Crystal	System	Theory	Remark	Result
GaN (space group P63mc) doped with 2.7×10²¹ cm⁻³ Y (6.25% of the Ga sublattice)	periodic array of neutral dopants, at the undoped r2SCAN lattice, no spin-orbit coupling	r2SCAN meta-GGA	not checked against measurements	shift of the valence band edge on doping (aligned at the host's cores) -0.085 eV; spectral weight kept by the valence band edge 93 %; share of the valence band edge on Y 1.7 %; shift of the conduction band edge on doping (aligned at the host's cores) 0.065 eV; spectral weight kept by the conduction band edge 93 %; share of the conduction band edge on Y 2.5 %
Zn2SnO4 (P4122) with Zr on 12.5% of the Zn sites (3.1×10²¹ cm⁻³)	periodic array of neutral dopants, site beside 4 O, at the undoped r2SCAN lattice, site symmetry 1, no spin-orbit coupling	LAK on r²SCAN geometries	not checked against measurements; the host is distorted throughout the cell; another form is close in energy, and other methods may prefer it	shift of the valence band edge on doping (aligned at the host's cores) -0.060 eV; spectral weight kept by the valence band edge 71 %; share of the valence band edge on Zr 0.2 %
InAlP₂ (P-4m2) with a substitutional Be concentration of 6.8×10²⁰/cm³ (6.25% of In lattice sites)	ordered alloy, periodic array of neutral dopants, at the undoped r2SCAN lattice, no spin-orbit coupling	LAK on r²SCAN geometries	not checked against measurements	shift of the valence band edge on doping (aligned at the host's cores) 0.054 eV; spectral weight kept by the valence band edge 98 %; share of the valence band edge on Be 0.6 %; shift of the conduction band edge on doping (aligned at the host's cores) 0.066 eV; spectral weight kept by the conduction band edge 99 %; share of the conduction band edge on Be 0.9 %
W-doped anatase TiO₂ (I41/amd) with 3.12% of the Ti sites substituted (9.1×10²⁰ cm⁻³)	periodic array of neutral dopants, at the undoped r2SCAN lattice, no spin-orbit coupling	LAK on r²SCAN geometries	not checked against measurements	shift of the valence band edge on doping (aligned at the host's cores) -0.084 eV; spectral weight kept by the valence band edge 99 %; share of the valence band edge on W 0.1 %; spin splitting of the valence band edge (minority minus majority) -0.001 eV; shift of the conduction band edge on doping (aligned at the host's cores) -0.026 eV; spectral weight kept by the conduction band edge 86 %
MgZnO₂ (Pmc2₁) with 12.5% Sn substitution for Zn (2.6×10²¹ cm⁻³)	ordered alloy, periodic array of neutral dopants, at the undoped r2SCAN lattice, no spin-orbit coupling	TASK on r²SCAN geometries	not checked against measurements; the host is distorted throughout the cell	shift of the valence band edge on doping (aligned at the host's cores) -0.056 eV; spectral weight kept by the valence band edge 74 %; share of the valence band edge on Sn 0.1 %
Se-substituted AlP (F-43m, 3.12% Se occupancy on the P site, 7.6×10²⁰ cm⁻³)	periodic array of neutral dopants, at the undoped r2SCAN lattice, no spin-orbit coupling	HSE06 on r²SCAN geometries	not checked against measurements	shift of the valence band edge on doping (aligned at the host's cores) -0.057 eV; spectral weight kept by the valence band edge 99 %; share of the valence band edge on Se 1.4 %; shift of the conduction band edge on doping (aligned at the host's cores) -0.068 eV; spectral weight kept by the conduction band edge 99 %; share of the conduction band edge on Se 2.0 %
B-substituted InAs (F-43m, 1.56% B occupancy on the In site, 2.8×10²⁰ cm⁻³)	periodic array of neutral dopants, at the undoped r2SCAN+rVV10 lattice, no spin-orbit coupling	r2SCAN meta-GGA	not checked against measurements	shift of the valence band edge on doping (aligned at the host's cores) -0.003 eV; spectral weight kept by the valence band edge 98 %; share of the valence band edge on B 0.1 %; shift of the conduction band edge on doping (aligned at the host's cores) -0.065 eV; spectral weight kept by the conduction band edge 97 %; share of the conduction band edge on B 1.2 %
InGaZnO4 (R3m) with Re on 11.1% of the Ga sites (1.4×10²¹ cm⁻³)	crystal with Ga and Zn in separate layers, periodic array of neutral dopants, at the undoped r2SCAN lattice, site symmetry m, no spin-orbit coupling	TASK on r²SCAN geometries	not checked against measurements; another form is close in energy, and other methods may prefer it	shift of the valence band edge on doping (aligned at the host's cores) -0.031 eV; spectral weight kept by the valence band edge 90 %; share of the valence band edge on Re 1.1 %; spin splitting of the valence band edge (minority minus majority) 0.041 eV; shift of the conduction band edge on doping (aligned at the host's cores) 0.130 eV; spectral weight kept by the conduction band edge 87 %
Al-substituted CdTe (F-43m, 3.12% Al occupancy on the Cd site, 4.5×10²⁰ cm⁻³)	periodic array of neutral dopants, at the undoped r2SCAN+rVV10 lattice, no spin-orbit coupling	HSE06 on r²SCAN geometries	not checked against measurements	shift of the valence band edge on doping (aligned at the host's cores) -0.062 eV; spectral weight kept by the valence band edge 97 %; share of the valence band edge on Al 0.1 %; shift of the conduction band edge on doping (aligned at the host's cores) -0.123 eV; spectral weight kept by the conduction band edge 97 %; share of the conduction band edge on Al 2.5 %
anatase TiO2 (I41/amd) with Si on 6.25% of the Ti sites (1.8×10²¹ cm⁻³)	periodic array of neutral dopants, at the undoped r2SCAN lattice, no spin-orbit coupling	TASK on r²SCAN geometries	not checked against measurements	shift of the valence band edge on doping (aligned at the host's cores) 0.066 eV; spectral weight kept by the valence band edge 96 %; share of the valence band edge on Si 0.0 %; shift of the conduction band edge on doping (aligned at the host's cores) 0.073 eV; spectral weight kept by the conduction band edge 92 %; share of the conduction band edge on Si 0.0 %
Li-substituted CdTe (F-43m, 1.56% Li occupancy on the Cd site, 2.3×10²⁰ cm⁻³)	periodic array of neutral dopants, at the undoped r2SCAN+rVV10 lattice, no spin-orbit coupling	TASK on r²SCAN geometries	not checked against measurements	shift of the valence band edge on doping (aligned at the host's cores) 0.019 eV; spectral weight kept by the valence band edge 98 %; share of the valence band edge on Li 0.1 %; shift of the conduction band edge on doping (aligned at the host's cores) 0.045 eV; spectral weight kept by the conduction band edge 98 %; share of the conduction band edge on Li 0.1 %
ZnO (space group P63mc) doped with 1.2×10²¹ cm⁻³ Ce (2.78% of the Zn sublattice)	periodic array of neutral dopants, at the undoped r2SCAN lattice, site symmetry m, no spin-orbit coupling	r2SCAN meta-GGA	not checked against measurements; another form is close in energy, and other methods may prefer it	shift of the valence band edge on doping (aligned at the host's cores) -0.008 eV; spectral weight kept by the valence band edge 89 %; share of the valence band edge on Ce 0.1 %; spin splitting of the valence band edge (minority minus majority) 0.000 eV; shift of the conduction band edge on doping (aligned at the host's cores) 0.038 eV; spectral weight kept by the conduction band edge 93 %
Ge (Fd-3m) with V on 0.781% of the Ge sites (3.4×10²⁰ cm⁻³)	periodic array of neutral dopants, at the undoped r2SCAN lattice, no spin-orbit coupling, conduction band edge taken at L	LAK on r²SCAN geometries	not checked against measurements	shift of the valence band edge on doping (aligned at the host's cores) -0.034 eV; spectral weight kept by the valence band edge 93 %; share of the valence band edge on V 4.9 %; spin splitting of the valence band edge (minority minus majority) 0.052 eV; shift of the conduction band edge on doping (aligned at the host's cores) 0.040 eV; spectral weight kept by the conduction band edge 94 %
P_Se-substituted γ-InSe (R3m) at an P fraction of 2% on the Se site, 3.4×10²⁰ cm⁻³	bulk layered crystal, periodic array of neutral dopants, site beside 3 In (in its layer's lower half, along z), at the undoped r2SCAN+rVV10 lattice, site symmetry 3m, no spin-orbit coupling	TASK on r²SCAN+rVV10 geometries	not checked against measurements; another form is close in energy, and other methods may prefer it	shift of the valence band edge on doping (aligned at the host's cores) 0.101 eV; spectral weight kept by the valence band edge 91 %; share of the valence band edge on P 7.3 %; shift of the conduction band edge on doping (aligned at the host's cores) 0.038 eV; spectral weight kept by the conduction band edge 99 %; share of the conduction band edge on P 0.7 %
cubic ZnS (F-43m) with In at 1.56% of the Zn positions and a dopant density of 4.0 × 10²⁰ /cm³	periodic array of neutral dopants, at the undoped r2SCAN lattice, no spin-orbit coupling	r2SCAN meta-GGA	not checked against measurements; its carriers are neither clearly free nor bound	shift of the valence band edge on doping (aligned at the host's cores) 0.001 eV; spectral weight kept by the valence band edge 99 %; share of the valence band edge on In 0.2 %; spin splitting of the valence band edge (minority minus majority) 0.007 eV
heavily silicon-doped GaP (F-43m, 1.5×10²¹ dopant atoms/cm³ on 6.25% of the gallium sites)	periodic array of neutral dopants, at the undoped r2SCAN lattice, no spin-orbit coupling	r2SCAN meta-GGA	not checked against measurements	shift of the valence band edge on doping (aligned at the host's cores) -0.111 eV; spectral weight kept by the valence band edge 97 %; share of the valence band edge on Si 0.7 %; shift of the conduction band edge on doping (aligned at the host's cores) -0.156 eV; spectral weight kept by the conduction band edge 95 %; share of the conduction band edge on Si 5.6 %